{"compound": "gas-phase bond fission of TaO(OH) yielding Ta(OH) + O", "method": "PBE0-D3(BJ)//ωB97X-D3(BJ)", "remark": "not checked against measurements", "bond dissociation energy (BDE) at 0 K [eV]": 8.10}
{"compound": "initially clean asymmetric-dimer Si(100)-p(2×2) with HBr added to a coverage of 5.1 × 10¹⁴ cm⁻²", "system": "recoil ejection of Br from the surface, single trajectory, topmost Br bonded to 1 surface Si atom and given 5.062 eV of kinetic energy along the outward normal, 1.18 nm² supercell, T = 0 K", "method": "r²SCAN molecular dynamics", "rise in potential energy 16.19 fs into the simulation [eV]": 0.83, "rise in potential energy 33.79 fs into the simulation [eV]": 1.76, "rise in potential energy 53.59 fs into the simulation [eV]": 2.63, "rise in potential energy 79.99 fs into the simulation [eV]": 3.58, "rise in potential energy 112.99 fs into the simulation [eV]": 4.08}
{"compound": "GaN", "system": "P_{N}–F_{i} complex, ground-state configuration in each charge state", "method": "hybrid DFT (HSE06)", "remark": "not checked against measurements", "(+/3+) charge transition level above the VBM [eV]": 0.98, "pressure dependence of the (+3/+1) level above E_V, d(E_T − E_V)/dP [meV/GPa]": -14, "pressure coefficient of the (+3/+1) transition level relative to the conduction band, as depth below the CBM [meV/GPa]": 52}
{"compound": "gas-phase reaction BCl2 → BCl + Cl", "method": "CCSD(T)//PBE0-D3(BJ)", "remark": "not checked against measurements", "ΔH_diss(298 K) of the bond [kJ mol⁻¹]": 320.1}
{"compound": "amorphous-phase InGaZnO4", "system": "Ga atom (bonded to 4 O; 2.96 Å from the defect) at an O vacancy (charge 0; the missing O was bonded to 1 In, 1 Ga and 1 Zn; nearest metals Zn at 1.6 Å, Ga at 1.9 Å, In at 1.9 Å, Ga at 2.6 Å and Ga at 3.0 Å)", "method": "LAK on r²SCAN geometries", "remark": "such values missed their lab check; a learned potential made the glass", "NQCC C_Q for Ga-71 [MHz]": -10.6}
{"compound": "wurtzite Al0.67Sc0.33N with La on 8.33% of the cation sites", "system": "stress-free, one quasi-random Al28Sc16La4N48 cell", "method": "hybrid DFT (HSE06)", "remark": "not checked against measurements", "a lattice parameter [Å]": 3.332, "c-axis length [Å]": 5.097}
{"compound": "H-transfer step from adsorbed CH2NH2 to the Mo(111) surface, CH2NH2* → CH2NH* + H*", "method": "r²SCAN+rVV10//rev-vdW-DF2", "remark": "not checked against measurements", "reaction energy relative to isolated adsorbed species, without coadsorbate interactions [eV]": -0.63}
{"compound": "anatase TiO2", "space_group": "I41/amd", "system": "Br_{O} defect", "method": "DD-RSH-CAM", "remark": "a further charge may be stable; this method missed its lab check", "highest stable charge state [e]": 7, "lowest stable defect charge state [e]": 0.00}
{"compound": "an extra Cu atom in amorphous ZrO2", "system": "charge +1, mean over cells", "method": "DFT (r2SCAN)", "remark": "not checked against measurements; a learned potential made the glass", "energy barrier to migrate 10 Å from the most stable site [eV]": 2.16}
{"compound": "Ruddlesden-Popper Sr3Ti2O7", "system": "(001) film at +3% biaxial strain, space group Cmc21, the ideal Ruddlesden-Popper cell's axes a ≤ b, single domain at 0 K and fixed strain", "method": "r²SCAN+rVV10 with PBEsol's Born charges and ε∞", "remark": "this method missed its lab check; the cell is polar, so this may be a frozen ferroelectric's response", "smallest principal component of the static permittivity tensor": 21.5, "median eigenvalue of the static permittivity tensor ε_s": 44.6, "static dielectric constant κ along the highest-permittivity principal axis": 80.0}
{"compound": "neutral He atom interacting with a neutral Mg atom in vacuum", "system": "lowest electronic state found, interaction energy divided by the bare nuclear Coulomb repulsion", "method": "scalar-relativistic r²SCAN", "remark": "not checked against measurements", "screening function χ at an internuclear separation of 2 Å": 0.00416, "screening function χ at an internuclear separation of 2.2 Å": 0.00317, "screening function χ at an internuclear separation of 2.4 Å": 0.00237, "screening function χ at an internuclear separation of 2.6 Å": 0.00173, "screening function χ at an internuclear separation of 2.8 Å": 0.00123, "screening function χ at an internuclear separation of 3 Å": 0.000864}
{"compound": "hexagonal La2O3", "space_group": "P-3m1", "system": "Y on La's site, with the pure elements as reservoirs", "method": "rev-vdW-DF2 with HSE06 band edges", "remark": "not checked against measurements", "defect formation energy at mid-gap [eV]": -0.12, "most stable charge state with the Fermi level at midgap [e]": 0.00}
{"compound": "the gas-phase reaction Mo(iPrCp)2H2 + NH3 → Mo(iPrCp)H2(NH2) + iPrCpH", "method": "transition-state theory on PBE0-D3(BJ)", "remark": "not checked against measurements; the saddle lies below the separated products; the functionals disagree widely; the barrier from the reactants' complex may be much higher", "lg(k′/s⁻¹) at 200 °C and 100 Pa coreactant partial pressure, pseudo-first-order": -19.3, "lg(k′/s⁻¹) at 300 °C and 100 Pa coreactant partial pressure, pseudo-first-order": -15.6, "lg(k′/s⁻¹) at 400 °C and 100 Pa coreactant partial pressure, pseudo-first-order": -13.0}
{"compound": "bare W(110)", "system": "ordered monolayer of the phosphonic acid C11H25O4P (R-PO(OH)2 → RPO3H* + ½ H2, R = 11-hydroxyundecyl), 3.54 molecules per nm², 1 per cell", "method": "r²SCAN+rVV10 on rev-vdW-DF2 geometries", "remark": "this kind of calculation missed its lab check; such changes were mostly too negative", "work function change upon coating [eV]": -2.08}
{"compound": "wet-etch step in which aqueous OH⁻ breaks the Al-N bond of the AlN cluster model Al(OH)2(H2O)-NHAl(OH)2(H2O)", "system": "hydrolytic pathway, 1 M etchant, 3 added explicit waters", "method": "ωB97M-V/SMD//B3LYP-D4", "remark": "this method missed its lab check; includes the metal's uptake of water; the metal may hold too few waters; forms with a further bridge, which can be much lower, were left out", "reactant complex (RC) electronic energy relative to infinitely separated reactants [kJ mol⁻¹]": -146.4, "ΔE_elec(TS, Al–N cleavage) vs. separated reactants [kJ mol⁻¹]": -91.9, "electronic energy of the exit-channel complex relative to the separated-reactant asymptote [kJ mol⁻¹]": -173.2}
{"compound": "orthorhombic HfO2", "space_group": "Pca21", "system": "Cu_{Hf} defect", "method": "DD-RSH-CAM", "remark": "the carriers may be the host's own; a charge may not be stable; a further charge may be stable; this method missed its lab check", "highest stable charge state [e]": 4}